Computed values

compound	space group	case	functional	remark	result
EuPt4In	F-43m	(111) surface plane, terminated by 3 Pt, with In beneath and, on the other side, Eu-terminated, with Pt beneath	DFT (r2SCAN)	-	average surface energy 1.36 J m-2; directionally averaged mean tensile surface stress f 1.5 N/m
SrMgAu2Ga	I-4m2	(001) surface plane, terminated by half a plane of Sr, with Au beneath	DFT (r2SCAN)	-	surface formation energy 0.99 J m-2
ordered Hf0.5Zr0.5O2	Pc	(F_O + O_i) complex, alloy in an ordered configuration	hybrid DFT (HSE06)	the host may rearrange around F_O–O_i(+1); F_O–O_i(-1) has rearranged away from the named sites	transition level (+/-) above Ev 1.89 eV; transition level (+/-) below Ec 3.69 eV
rhombohedral YOF	R-3m	C on O's site, in the growth that favours it most	r2SCAN with HSE06 band edges	further charges may be stable	defect formation energy at the valence band maximum (q = -2) 11.89 eV
FeTe2 (iron ditelluride)	Pa-3	(111) surface plane, terminated by 3 Te, with Te beneath	DFT (r2SCAN)	-	sphere-integrated magnetic moment of the topmost iron atoms 3.21 Bohr magnetons
ZnAlAsS	R3m	point defect V_As	hybrid DFT (HSE06)	further charges may be stable	transition level (3+/+) above Ev 0.31 eV; transition level (3+/+) below Ec 1.96 eV; transition level (+/-) above Ev 1.26 eV; transition level (+/-) below Ec 1.01 eV
Ru2HfSi	Fm-3m	(111) surface plane, terminated by half a plane of Ru, with Si beneath, from the bulk band edges	DFT (r2SCAN)	-	electron affinity χ 3.98 eV
CdBe2Se3	Fdd2	small hole polaron	DFT (r2SCAN)	no self-trapped carrier was found	polaron self-trapping energy 0.00 eV
CsBeAsO4	Pna21	(100) surface, ending in half a plane of Cs2O2 over BeAs, 2 O, O, O, 2 O, BeAs and Cs2O2, from the bulk band edges	DFT (r2SCAN)	-	electron affinity χ 0.84 eV
ordered Hg0.5Cd0.5S	Pmn21	point defect Fe_Cd	hybrid DFT (HSE06)	-	donor level (+/0) above Ev 0.54 eV; donor level (+/0) below Ec 0.70 eV
CuNi9O10	P-1	(2-21) surface, ending in CuNi9O10 over CuNi9O10	r2SCAN+U	-	surface formation energy 1.08 J m-2
MnSc2TeO8	Cmmm	(021) surface plane, terminated by half a plane of TeO2, with O beneath, from the bulk band edges	hybrid DFT (HSE06)	-	valence band maximum below the vacuum level 6.88 eV